Simulation summary

Sc2B (R-3m, rhombohedral)
functional: DFT-PBEsol
volumetric mass density: 3.04 g cm⁻³
Fermi-level density of states: 1.12 per eV per atom

β-hafnium oxyphosphate
functional: hybrid DFT (HSE06)
formation energy from the elements: -3.02 eV atom⁻¹

magnesium indium telluride (I-42m, tetragonal)
functional: r2SCAN+rVV10
maximum eigenvalue of the hole effective-mass tensor: 0.69 m0
energy separation between the highest and second-highest valence bands at the VBM k-point: 0.00 eV
closest approach in energy of the next band to the lowest conduction band in the vicinity of the CBM: 1.21 eV
minimum VB1–VB2 splitting over states near the VBM: 0.00 eV

RbKPdTe2 (Pmmn, orthorhombic)
functional: r2SCAN+rVV10
formation energy from the elements: -0.93 eV atom⁻¹

pyrite-type silicon diphosphide (Pa-3, cubic)
functional: DFT (r2SCAN)
transparency bandwidth above the lowest plasmon energy: 0.96 eV
hyperbolic window width ΔE: 0.00 eV
CIELAB chroma C*ab: 2
perceptual lightness L*: 75
colour coordinate a*: 0.00
color coordinate b*: -2

InNbOF4 (P2_1/c, monoclinic)
functional: hybrid DFT (HSE06)
computed energy band gap: 2.96 eV

KNaCdO2 (C2/c)
functional: DFT (r2SCAN)
volumetric mass density: 4.00 g cm⁻³
decomposition energy (negative if stable): 1 meV per atom
E_coh: 3.06 eV atom⁻¹

NaPb2IO6 (Fm-3m, cubic)
functional: hybrid DFT (HSE06)
remark: without LO-TO splitting
highest phonon wavenumber at q = 0 (without LO–TO splitting): 784 cm-1

AgSiF5 (I-4, tetragonal), gap: HSE06, wavelength: 589, thickness: 500
functional: r2SCAN with independent particles and HSE06's gap
high-frequency dielectric constant ε∞ in the independent-particle approximation: 2.12

thallium fluorosilicate (Fm-3m, cubic)
functional: hybrid DFT (HSE06)
computed smallest direct gap: 6.12 eV

TmRu3B2 (P6/mmm)
functional: r2SCAN, quasi-harmonic to first order
r²SCAN orientation-averaged coefficient of linear thermal expansion at 300 K: 9.3 10⁻⁶/K
mean αL (r²SCAN, 300–1000 K): 10.3 10⁻⁶/K
thermodynamic Gruneisen parameter γth at T = 300 K from the r2SCAN meta-GGA: 2.37
isochoric temperature derivative of pressure at 300 K from r2SCAN: 6.56 MPa/K
r2SCAN lattice thermal expansion coefficient (1/a)(da/dT) at 300 K: 10.4 10⁻⁶/K
linear thermal expansion coefficient along the b axis at 300 K (r2SCAN): 10.4 10⁻⁶/K

ThIr2Ge2 (P4/nmm)
functional: DFT (r2SCAN)
formation energy from the elements: -0.89 eV atom⁻¹

metaarsenious acid (Pc, monoclinic)
functional: DFT (r2SCAN)
total magnetic moment per atom: 0.00 μB/atom

PdTeBr2 (P-1, triclinic)
functional: hybrid DFT (HSE06)
computed smallest direct gap: 1.57 eV

Mg2ScS3 (C2/m, monoclinic)
functional: DFT (r2SCAN)
total magnetic moment per atom: 0.00 μB/atom

HfRhSi (Pnma)
functional: isotropic Eliashberg theory in PBEsol
isotropic Eliashberg Tc: 2.7 K

CaIn (Pm-3m, cubic)
functional: DFT (r2SCAN)
250 nm reflectivity: 39 %
visible light transmission (VLT) at 10 nm film thickness: 39 %

KPd2Se3 (R-3m, rhombohedral)
functional: hybrid DFT (HSE06)
computed smallest direct gap: 1.13 eV

barium fluosilicate (R-3m, rhombohedral)
functional: DFT (r2SCAN)
electronic contribution to the dielectric constant: 2.18

LiNbWO6 (R3)
functional: hybrid DFT (HSE06)
computed smallest direct gap: 4.50 eV

LiLuO2 (I4_1/amd, tetragonal)
functional: DFT (r2SCAN)
volumetric mass density: 7.45 g cm⁻³
decomposition energy (negative if stable): 8 meV per atom
E_coh: 6.03 eV atom⁻¹

HgNiF6 (R-3m, rhombohedral)
functional: r2SCAN+U
formation energy from the elements: -1.56 eV atom⁻¹

Tl3Te4Br (P4/mmm, tetragonal)
functional: r2SCAN+rVV10
total magnetic moment per atom: 0.00 μB/atom

Ba3BN2I3 (P2_1/m, monoclinic)
functional: r2SCAN+rVV10
total magnetic moment per atom: 0.00 μB/atom

Mg2P2Se6 (R-3, rhombohedral)
functional: r2SCAN+rVV10
computed EP at the smallest direct gap: 0.00 eV
computed absorption onset relative to the band gap: 0.46 eV

Hf4C3F2 (P-3m1)
functional: r2SCAN+rVV10
formation energy from the elements: -1.85 eV atom⁻¹

Cu2Si3P5 (Imm2, orthorhombic)
functional: r2SCAN, quasi-harmonic to first order
r²SCAN orientation-averaged coefficient of linear thermal expansion at 300 K: 5.3 10⁻⁶/K
mean αL (r²SCAN, 300–1000 K): 6.5 10⁻⁶/K
thermodynamic Gruneisen parameter γth at T = 300 K from the r2SCAN meta-GGA: 0.83
isochoric temperature derivative of pressure at 300 K from r2SCAN: 1.61 MPa/K

La3Th5P8 (R-3m, rhombohedral)
functional: DFT (r2SCAN)
average volume per atom: 26.2 Å3/atom

KBa2Cu3P3 (P-6m2, hexagonal)
functional: r2SCAN+rVV10
average volume per atom: 22.8 Å3/atom

BaCu9P2 (I4/mmm, tetragonal), wavelength: 800, thickness: 10
functional: DFT (r2SCAN)
smallest eigenvalue of the plasma frequency tensor: 2.55 eV
ratio of the second-largest to the largest principal plasma energy: 1
800 nm reflectivity: 83 %
negative of the ratio of the real to the imaginary part of the permittivity at 800 nm: 2.47
perceptual lightness L*: 74
colour coordinate a*: 5

LaIrPtSi2 (I-4m2, tetragonal)
functional: r2SCAN+rVV10
formation energy from the elements: -1.06 eV atom⁻¹

LaMgPb (I4/mmm, tetragonal)
functional: r2SCAN with spin-orbit coupling
r2SCAN+SOC band gap: 0.00 eV
topological Eg (r2SCAN): 0.00 eV